DFT results

H4P2O7 in water, singlet, closed by a hydrogen bond from an acidic OH to another of its oxygens, protonated at phosphoryl O ×4; ligand, in any protonation state: pyrophosphate by ωB97M-V/SMD//B3LYP-D4 with 12 explicit outer waters (remark: a species often fell apart among outer waters) => mean total intrinsic atomic orbital charge on the outer waters 0.35 e
beta-Si3N4, Ge replacing Si next to a missing N atom, on N bonded to 3 Si at 1.74 Å on average, magnetization 0 μB per cell at charge -1 and 1 μB per cell at charge -2, not the lowest-energy form at charge -1 by r2SCAN + one-dimensional multiphonon theory with HSE06 coupling (remark: from an extrapolated curve; such values missed their lab check badly, and real capture can be far faster) => direct multiphonon capture cross-section at 300 K (electron capture at charge -1) 1.4e-18 cm²
clean TiSi2(001) with the C54 structure, full inhibitor layer of pyridine (bound by pyridine → C5H4N* + H*), inhibitor coverage 3.8 nm⁻² (molecules), 1.57 nm² cell by RPBE//r2SCAN+rVV10 (remark: r2SCAN+rVV10 missed its lab check on layers' densities and losses; the slab has a lower form) => mean reaction energy per molecule 0.02 eV, reaction energy of putting back the most weakly held molecule 0.79 eV
aqueous hydrolysis of the silicon–nitrogen bond by H2O in silicon nitride modeled as the Si(NH2)3-NHSiH3 cluster, 3 additional explicit water molecules, pure water, associative mechanism by ωB97M-V/SMD//B3LYP-D4 (remark: this method missed its lab check; ωB97M-V's Si-N barriers are far below those from measured etch rates) => gas-phase electronic part of the Gibbs energy barrier at 25 °C 32.2 kJ/mol, continuum solvation part of the Gibbs energy barrier at 25 °C -2.7 kJ/mol, zero-point part of the Gibbs energy barrier at 25 °C 4.0 kJ/mol, thermal enthalpy part of the Gibbs energy barrier at 25 °C -0.8 kJ/mol, entropic (-TΔS) part of the Gibbs energy barrier at 25 °C 44.3 kJ/mol
isolated system of one neutral carbon atom and one neutral antimony atom, CM-frame energies, classical scattering off the repulsive wall of the lowest electronic state found by scalar-relativistic Hartree-Fock (remark: not checked against measurements) => momentum-transfer cross section (at 100 eV) 2.94 Å², momentum-transfer cross section (at 300 eV) 1.64 Å², momentum-transfer cross section (at 1000 eV) 0.778 Å², momentum-transfer cross section (at 3000 eV) 0.336 Å²
Re-substituted 2H-MoSe2 (P63/mmc, 3.12% of Mo replaced, N_Re = 5.0×10²⁰ cm⁻³), non-SOC calculation, bulk layered phase, ordered array of charge-neutral dopants, undoped lattice constants from r2SCAN+rVV10 by LAK on r2SCAN+rVV10 geometries (remark: not checked against measurements; one dopant per cell can't show mixed charge states) => number of free electrons per dopant 1
gas-phase reaction GeHBr3 → GeHBr2 + Br by a collision-limit estimate on ωB97M(2)//PBE0-D3(BJ) (remark: not checked against measurements) => log10 of an upper bound on the high-pressure rate constant in s⁻¹ (200 °C) -18.2, log10 of an upper bound on the high-pressure rate constant in s⁻¹ (300 °C) -12.0, log10 of an upper bound on the high-pressure rate constant in s⁻¹ (400 °C) -7.7
amorphous SiO2 surface bearing 4.1 OH groups per nm², tetrakis(dimethylamido)hafnium adsorbed on a full inhibitor layer of butanoic acid (bound by nPrCOOH + OH* → C4H7O2* + H2O; 3.4 per nm²), surface cell area 1.45 nm² by HSE06-D3(BJ)//r2SCAN+rVV10 (remark: not checked against measurements; one patch of a glass that a learned potential made; the slab has a lower form) => molecular adsorption energy (negative if bound) -0.84 eV
oxygen interstitial defect in a-In-Ga-O, In/Ga = 1/1, site that forms a peroxide in charge state 0, with one O bonded to Ga at 1.92 Å and In at 2.27 Å and the other to Ga at 1.91 and 2.05 Å by HISS (remark: a learned potential made the glass; not checked against measurements, and a related check on crystals missed; a single hole may be bound too weakly; one site in one model) => transition level below conduction band (0/-1) 0.60 eV, transition level below conduction band (-1/-2) 1.53 eV, transition level above valence band (0/-1) 3.01 eV, transition level above valence band (-1/-2) 2.09 eV
hydrogen interstitial defect in a-In-Zn-O, In/Zn = 5/1, structure 1, 174 atoms per cell by HSE06 (relaxed in HSE06) + transition-state theory with r2SCAN prefactors (remark: a learned potential made the glass; the activation energy is too high, to judge by measurements) => log10 of the defect's diffusivity in cm²/s (charge +1, at 100 °C) -17.0, log10 of the defect's diffusivity in cm²/s (charge +1, at 200 °C) -13.9, log10 of the defect's diffusivity in cm²/s (charge +1, at 300 °C) -11.9, log10 of the defect's diffusivity in cm²/s (charge +1, at 400 °C) -10.5
a-InGaZnO (In:Ga:Zn = 10:1:1), O atom (bonded to 4 In; 3.83 Å from the defect) at interstitial H (charge -1; as a hydroxyl; nearest metals Ga at 2.4 Å, In at 2.8 Å, In at 3.0 Å, In at 3.1 Å and In at 3.1 Å) by LAK on r2SCAN geometries (remark: such values missed their lab check; a learned potential made the glass; metals trap two of the electrons, and in HSE06 such forms are almost never as stable as charge +1; includes a lasting rearrangement of the glass) => quadrupole coupling C_Q of ¹⁷O 2.18 MHz
amorphous form of InGaZnO4, O atom (bonded to 1 Ga and 2 Zn; 3.26 Å from the defect) at an O vacancy (charge +2; the missing O was bonded to 1 Ga and 2 Zn; nearest metals Zn at 1.9 Å, Ga at 2.1 Å, Zn at 2.6 Å, Zn at 2.8 Å and Zn at 3.3 Å) by LAK on r2SCAN geometries (remark: such values missed their lab check; a learned potential made the glass) => quadrupole coupling C_Q of ¹⁷O 4.38 MHz